DFT results

compound & system & theory & remark & isotropic ⁹¹Zr HFCC [MHz] \\
\hline
m-ZrO$_2$ & Ge$_{\mathrm{Zr}}$–Mg$_{\mathrm{Zr}}$ center, charge -1, spin 1/2, about C1 symmetry, nucleus: Zr with 7 O at 2.09 to 2.21 Å, 3.12 Å from the atom with the most spin & PBEsol on HSE06 geometries & this charge is never the stable one; the isotropic part is numerically unsure by about 3 MHz; the isotropic part lacks core polarization & 5.60 \\